## ZrGeSb (space group P4/nmm)
r²SCAN results
G-modulus: 79 GPa
Young modulus: 189 GPa

## Cu16Cd7NiSn8Te16S16 (space group Fmm2, no. 42)
r2SCAN+rVV10 results
G-modulus: 21 GPa
Young modulus: 57 GPa

## Na3SiTe3 (space group P2_1/c, no. 14)
r2SCAN+rVV10 results
G-modulus: 11 GPa
Young modulus: 28 GPa

## Y7InV8O32 (space group I-4, no. 82)
r²SCAN results
G-modulus: 61 GPa
Young modulus: 162 GPa

## Pd3S (space group Cmcm, no. 63)
r²SCAN results
G-modulus: 42 GPa
Young modulus: 114 GPa

## Mg3Au2In (space group Pmc21)
r²SCAN results
G-modulus: 22 GPa
Young modulus: 59 GPa

## Ba3Al2Sn2 (space group Immm, no. 71)
GGA-PBEsol results
G-modulus: 20 GPa
Young modulus: 51 GPa

## hexagonal antiperovskite Ba3SbN (space group P63/mmc)
r²SCAN results
G-modulus: 13 GPa
Young modulus: 34 GPa